Computed values

formula & method & remark & log10(k$_f$/s⁻¹) at 200 °C, per site at unit coverages & log10(k$_f$/s⁻¹) at 300 °C, per site at unit coverages & log10(k$_f$/s⁻¹) at 400 °C, per site at unit coverages & base-10 logarithm of the per-site reverse rate constant in s⁻¹ at 300 °C and unit coverages \\
\hline
conversion of adsorbed CCHCHCHC(C)CHC and adsorbed oxygen into adsorbed CCHC(C)CHCCHC and adsorbed OH on Ru(10$\bar{1}$1) & harmonic transition-state theory on optB88-vdW//rev-vdW-DF2 & the same calculation in rev-vdW-DF2 missed its lab check on barriers & -0.8 & 1.7 & 3.4 & 3.1 \\
conversion of adsorbed CCHCHCHC and adsorbed oxygen into adsorbed CCHCHCC and adsorbed OH on Mo(110) & harmonic transition-state theory on r2SCAN+rVV10//rev-vdW-DF2 & the same calculation in rev-vdW-DF2 missed its lab check on barriers & -4.5 & -1.4 & 0.7 & 4.3 \\